{"formula": "a-Se₂₈.₆S₂₇.₄Ge₁₅Si₁₅Sb₁₄", "xc": "a learned potential", "mass density [g/cm³]": 3.606, "atomic number density [atoms/nm³]": 34.20, "mean coordination number ⟨r⟩": 2.768}
{"formula": "amorphous W69N31", "xc": "r²SCAN", "remark": "a learned potential made the glass", "mass density [g/cm³]": 16.13, "mean coordination": 9.85, "average distance between bonded atoms [Å]": 2.665, "ΔE_form [eV/atom]": 0.0980}
{"formula": "a-Y₂O₃-ZrO₂ (molar ratio 33.3:66.7)", "xc": "r²SCAN+rVV10", "remark": "a learned potential made the glass", "mass density [g/cm³]": 5.347, "tensile modulus [GPa]": 129, "⟨CN_cation⟩": 6.49, "average distance between bonded atoms [Å]": 2.217, "ΔE_form [eV/atom]": -3.76}
{"formula": "amorphous Si18Te82", "xc": "a learned potential", "mass density [g/cm³]": 4.964, "atomic number density [atoms/nm³]": 27.26, "mean coordination number ⟨r⟩": 2.515}
{"formula": "Co₈₀Zr₂₀ metallic glass", "xc": "r²SCAN", "remark": "a learned potential made the glass", "mass density [g/cm³]": 8.307, "average distance between bonded atoms [Å]": 2.655, "ΔE_form [eV/atom]": -0.0304}
{"formula": "a-SnO₂-In₂O₃-WO₃-ZrO₂ (molar ratio 47:20.5:18.1:14.5)", "xc": "r²SCAN+rVV10", "remark": "a learned potential made the glass", "mass density [g/cm³]": 6.582, "tensile modulus [GPa]": 102, "⟨CN_cation⟩": 5.83, "average distance between bonded atoms [Å]": 2.081, "ΔE_form [eV/atom]": -2.08}
{"formula": "a-Nb₂O₅-ZrO₂-TiO₂ (molar ratio 23.5:40.7:35.8)", "xc": "r²SCAN+rVV10", "remark": "a learned potential made the glass", "mass density [g/cm³]": 4.661, "tensile modulus [GPa]": 111, "⟨CN_cation⟩": 6.04, "average distance between bonded atoms [Å]": 2.027, "ΔE_form [eV/atom]": -3.22}
{"formula": "a-HfO₂-La₂O₃-SiO₂-Ta₂O₅ (molar ratio 59.3:13.4:24.4:2.9)", "xc": "r²SCAN+rVV10", "remark": "a learned potential made the glass", "mass density [g/cm³]": 7.035, "tensile modulus [GPa]": 101, "⟨CN_cation⟩": 5.94, "average distance between bonded atoms [Å]": 2.145, "ΔE_form [eV/atom]": -3.55}
{"formula": "a-Te₄₀Sb₃₈Ge₂₂", "xc": "r²SCAN+rVV10", "remark": "a learned potential made the glass", "mass density [g/cm³]": 5.769, "tensile modulus [GPa]": 26.4, "mean coordination": 2.93, "average distance between bonded atoms [Å]": 2.796, "ΔE_form [eV/atom]": 0.0695}
{"formula": "a-Te₅₉As₃₅Si₆", "xc": "r²SCAN+rVV10", "remark": "a learned potential made the glass", "mass density [g/cm³]": 5.249, "tensile modulus [GPa]": 21.6, "mean coordination": 2.53, "average distance between bonded atoms [Å]": 2.635, "ΔE_form [eV/atom]": 0.0968}
{"formula": "a-SiO₂-TeO₂ (molar ratio 26:74)", "xc": "r²SCAN+rVV10", "remark": "a learned potential made the glass", "mass density [g/cm³]": 4.842, "tensile modulus [GPa]": 48.9, "⟨CN_cation⟩": 4.07, "average distance between bonded atoms [Å]": 1.876, "ΔE_form [eV/atom]": -1.56}
{"formula": "amorphous Zr49Ti40Y11 oxide", "xc": "r²SCAN+rVV10", "remark": "a learned potential made the glass", "mass density [g/cm³]": 4.934, "tensile modulus [GPa]": 133, "⟨CN_cation⟩": 6.33, "average distance between bonded atoms [Å]": 2.095, "ΔE_form [eV/atom]": -3.56}
{"formula": "a-Ta₂O₅-Y₂O₃-HfO₂ (molar ratio 38.2:24.4:37.4)", "xc": "r²SCAN+rVV10", "remark": "a learned potential made the glass", "mass density [g/cm³]": 7.672, "tensile modulus [GPa]": 113, "⟨CN_cation⟩": 6.31, "average distance between bonded atoms [Å]": 2.119, "ΔE_form [eV/atom]": -3.45}
{"formula": "a-Al₀.₅Hf₀.₅O₀.₉₇N₀.₅₂", "xc": "r²SCAN+rVV10", "remark": "a learned potential made the glass", "mass density [g/cm³]": 7.094, "tensile modulus [GPa]": 169, "⟨CN_cation⟩": 5.14, "average distance between bonded atoms [Å]": 2.009, "ΔE_form [eV/atom]": -2.74}
{"formula": "a-Al₂O₃-MgO-B₂O₃-TiO₂ (molar ratio 48.8:27.2:11.2:12.8)", "xc": "r²SCAN+rVV10", "remark": "a learned potential made the glass", "mass density [g/cm³]": 3.065, "tensile modulus [GPa]": 128, "⟨CN_cation⟩": 4.49, "average distance between bonded atoms [Å]": 1.816, "ΔE_form [eV/atom]": -3.09}
{"formula": "a-SiO₂-P₂O₅-B₂O₃-Y₂O₃ (molar ratio 85.7:5.7:5.1:3.4)", "xc": "r²SCAN+rVV10", "remark": "a learned potential made the glass", "mass density [g/cm³]": 2.422, "tensile modulus [GPa]": 62.0, "⟨CN_cation⟩": 4.03, "average distance between bonded atoms [Å]": 1.648, "ΔE_form [eV/atom]": -2.89}
{"formula": "amorphous Al63La37 oxynitride with 29% N", "xc": "r²SCAN+rVV10", "remark": "a learned potential made the glass", "mass density [g/cm³]": 4.623, "tensile modulus [GPa]": 112, "⟨CN_cation⟩": 5.04, "average distance between bonded atoms [Å]": 2.167, "ΔE_form [eV/atom]": -2.81}
{"formula": "Co₆₈B₃₂ metallic glass", "xc": "r²SCAN", "remark": "a learned potential made the glass", "mass density [g/cm³]": 8.026, "mean coordination": 11.9, "average distance between bonded atoms [Å]": 2.334, "ΔE_form [eV/atom]": -0.0226}
{"formula": "amorphous Sn76Zr24 oxide", "xc": "r²SCAN+rVV10", "remark": "a learned potential made the glass", "mass density [g/cm³]": 6.225, "tensile modulus [GPa]": 130, "⟨CN_cation⟩": 6.08, "average distance between bonded atoms [Å]": 2.089, "ΔE_form [eV/atom]": -2.18}
{"formula": "amorphous Si42Ti35Ta23 oxide", "xc": "r²SCAN+rVV10", "remark": "a learned potential made the glass", "mass density [g/cm³]": 4.035, "tensile modulus [GPa]": 75.6, "⟨CN_cation⟩": 4.65, "average distance between bonded atoms [Å]": 1.792, "ΔE_form [eV/atom]": -3.06}
{"formula": "Cu₇₄Ti₂₆ metallic glass", "xc": "r²SCAN", "remark": "a learned potential made the glass", "mass density [g/cm³]": 7.563, "mean coordination": 12.2, "average distance between bonded atoms [Å]": 2.634, "ΔE_form [eV/atom]": 0.0275}
{"formula": "a-In₂O₃-MgO-Al₂O₃ (molar ratio 43.8:46.2:10)", "xc": "r²SCAN+rVV10", "remark": "a learned potential made the glass", "mass density [g/cm³]": 5.515, "tensile modulus [GPa]": 118, "⟨CN_cation⟩": 5.17, "average distance between bonded atoms [Å]": 2.083, "ΔE_form [eV/atom]": -2.25}
{"formula": "Fe₄₆B₃₁Co₁₃Hf₁₀ metallic glass", "xc": "r²SCAN", "remark": "a learned potential made the glass", "mass density [g/cm³]": 8.586, "mean coordination": 11.8, "average distance between bonded atoms [Å]": 2.450, "ΔE_form [eV/atom]": -0.102}
{"formula": "amorphous Zr67Cu33", "xc": "r²SCAN", "remark": "a learned potential made the glass", "mass density [g/cm³]": 7.029, "mean coordination": 12.2, "average distance between bonded atoms [Å]": 3.016, "ΔE_form [eV/atom]": -0.00368}
{"formula": "a-SiO₂-P₂O₅-GeO₂ (molar ratio 76.8:13:10.2)", "xc": "r²SCAN+rVV10", "remark": "a learned potential made the glass", "mass density [g/cm³]": 2.472, "tensile modulus [GPa]": 62.6, "⟨CN_cation⟩": 4.07, "average distance between bonded atoms [Å]": 1.620, "ΔE_form [eV/atom]": -2.67}
{"formula": "a-Se₄₁.₆As₂₄Ge₂₄S₁₀.₄", "xc": "a learned potential", "mass density [g/cm³]": 4.047, "atomic number density [atoms/nm³]": 34.04, "mean coordination number ⟨r⟩": 2.727}
{"formula": "amorphous Co37Ni33B25Ta5", "xc": "r²SCAN", "remark": "a learned potential made the glass", "mass density [g/cm³]": 9.009, "mean coordination": 12.0, "average distance between bonded atoms [Å]": 2.393, "ΔE_form [eV/atom]": -0.0668}
{"formula": "a-HfO₂-TiO₂ (molar ratio 50:50)", "xc": "r²SCAN+rVV10", "remark": "a learned potential made the glass", "mass density [g/cm³]": 6.820, "tensile modulus [GPa]": 127, "⟨CN_cation⟩": 6.09, "average distance between bonded atoms [Å]": 2.031, "ΔE_form [eV/atom]": -3.51}
{"formula": "a-MgO-SiO₂ (molar ratio 50:50)", "xc": "a learned potential", "mass density [g/cm³]": 2.623, "atomic number density [atoms/nm³]": 78.68, "⟨CN_cation⟩": 4.386}
{"formula": "a-S₇₀As₂₃In₇", "xc": "r²SCAN+rVV10", "remark": "a learned potential made the glass", "mass density [g/cm³]": 2.993, "tensile modulus [GPa]": 15.1, "mean coordination": 2.54, "average distance between bonded atoms [Å]": 2.319, "ΔE_form [eV/atom]": -0.110}
{"formula": "amorphous Zn78Si22 oxide", "xc": "r²SCAN+rVV10", "remark": "a learned potential made the glass", "mass density [g/cm³]": 4.713, "tensile modulus [GPa]": 85.8, "⟨CN_cation⟩": 4.14, "average distance between bonded atoms [Å]": 1.908, "ΔE_form [eV/atom]": -1.98}
{"formula": "a-GeO₂-TiO₂ (molar ratio 51:49)", "xc": "r²SCAN+rVV10", "remark": "a learned potential made the glass", "mass density [g/cm³]": 3.841, "tensile modulus [GPa]": 71.9, "⟨CN_cation⟩": 4.74, "average distance between bonded atoms [Å]": 1.839, "ΔE_form [eV/atom]": -2.47}